Calculated properties

HISS gives oxygen vacancy (V_O) close to the interface between amorphous Al₂O₃ and amorphous InGa₃Zn₂O₈ (0.4 Å into the amorphous Al2O3 from interface 2, at a site bonded to 2 Al + 1 Ga + 1 In, Fermi level at the VBM of amorphous InGa3Zn2O8, against O2 molecules) (remark: one site in one model; not checked against measurements) a formation energy (q = +1) of 2.43 eV.
harmonic transition-state theory on RPBE//rev-vdW-DF2 predicts that SiFI3* dissociation to SiI3* + F* on Si-terminated PtSi(011) (cell axes ordered b < a < c) (remark: a pose with a barely broken bond is lower; the path may rise further; only an estimate, as no saddle converged; further bonds break past the saddle; the reactant is unbound in this method, so this means little) has a log10 of the rate constant of the forward reaction in s⁻¹ at 200 °C of 9.6, a log10 of the rate constant of the forward reaction in s⁻¹ at 300 °C of 10.1 and a log10 of the rate constant of the forward reaction in s⁻¹ at 400 °C of 10.5.